{"compound": "Ti-V-Pt compound TiVPt6", "space_group": "P4/mmm", "method": "DFT (PBEsol)", "average DOS within approximately ±0.4 eV of the Fermi level [states/eV per atom]": 0.853, "spin polarisation near the Fermi level [%]": 55.21, "maximum atom-resolved spin moment [μ_B]": 1.385}
{"compound": "Sr3Fe2O7", "space_group": "I4/mmm", "system": "H substituting for O (site 1 of 3), 1 in 28", "method": "DFT (r2SCAN)", "average DOS within approximately ±0.4 eV of the Fermi level [states/eV per atom]": 0.110, "net spin magnetization integrated over the cell [μ_B]": 32.56, "maximum atom-resolved spin moment [μ_B]": 3.494}
{"compound": "4Ha-TaSe2", "system": "Mg_{Ta} defect (site 3 of 3), 1 in 16", "method": "r2SCAN+D3(BJ)", "average DOS within approximately ±0.4 eV of the Fermi level [states/eV per atom]": 0.585}
{"compound": "TaMo2CrN2 (tantalum molybdenum chromium nitride)", "space_group": "P4mm", "system": "Nb_{Ta} defect, 1 in 4", "method": "DFT (PBEsol)", "average DOS within approximately ±0.4 eV of the Fermi level [states/eV per atom]": 0.487, "spin polarisation near the Fermi level [%]": 21.35, "net spin magnetization integrated over the cell [μ_B]": 6.737, "maximum atom-resolved spin moment [μ_B]": 1.796}
{"compound": "Nb-Co-Al compound NbCoAl5", "space_group": "P4/mmm", "method": "DFT (LDA)", "average DOS within approximately ±0.4 eV of the Fermi level [states/eV per atom]": 0.508}
{"compound": "Rh3Bi2S2", "space_group": "I213", "method": "optB88-vdW", "average DOS within approximately ±0.4 eV of the Fermi level [states/eV per atom]": 0.506}
{"compound": "La-Pt-Pd-Al compound LaPtPdAl2", "space_group": "P4/nmm", "system": "neutral Al_{Pt} defect, 30-atom cell", "method": "TM", "average DOS within approximately ±0.4 eV of the Fermi level [states/eV per atom]": 0.643}
{"compound": "W3B2 (tungsten boride)", "space_group": "P4/mbm", "system": "neutral V_{W} defect (4-fold site), 30-atom cell", "method": "hybrid DFT (HSE06)", "average DOS within approximately ±0.4 eV of the Fermi level [states/eV per atom]": 0.322}
{"compound": "Nb-Au compound NbAu2", "space_group": "P6/mmm", "system": "Zr_{Nb} defect, 1 in 9", "method": "DFT (PBEsol)", "average DOS within approximately ±0.4 eV of the Fermi level [states/eV per atom]": 0.339}
{"compound": "SrRuO3 (strontium ruthenium oxide)", "space_group": "I4/mcm", "method": "DFT (PBEsol)", "average DOS within approximately ±0.4 eV of the Fermi level [states/eV per atom]": 0.565, "spin polarisation near the Fermi level [%]": -15.84, "maximum atom-resolved spin moment [μ_B]": 1.126, "measured": "SrRuO3 (perovskite, Pnma): ordered moment = 1.4 μB (for Ru, neutron diffraction)"}
{"compound": "Ta2AlC (tantalum aluminum carbide)", "space_group": "R3m", "method": "hybrid DFT (HSE06)", "average DOS within approximately ±0.4 eV of the Fermi level [states/eV per atom]": 0.257}
{"compound": "La2HfRh4Ge3 (lanthanum hafnium rhodium germanide)", "space_group": "P-4m2", "method": "r2SCAN+SOC", "average DOS within approximately ±0.4 eV of the Fermi level [states/eV per atom]": 0.548}
{"compound": "ZrNi2Si2 (zirconium nickel silicide)", "space_group": "I4/mmm", "system": "Pb_{Ni} defect, 1 in 10", "method": "SOGGA", "average DOS within approximately ±0.4 eV of the Fermi level [states/eV per atom]": 0.449}
{"compound": "T′-phase La2CuO4", "system": "Br_{O} defect (4-fold site), 25% Br", "method": "optPBE-vdW", "average DOS within approximately ±0.4 eV of the Fermi level [states/eV per atom]": 0.015}
{"compound": "Ba-Ag-Zn-Ga compound BaAgZn2Ga", "space_group": "C2", "method": "DFT (PBEsol)", "average DOS within approximately ±0.4 eV of the Fermi level [states/eV per atom]": 0.527}
{"compound": "Sn6Ge3Si", "space_group": "Cm", "system": "neutral V_{Sn} defect (site 2 of 6), 30-atom cell", "method": "DFT (r2SCAN)", "average DOS within approximately ±0.4 eV of the Fermi level [states/eV per atom]": 0.243}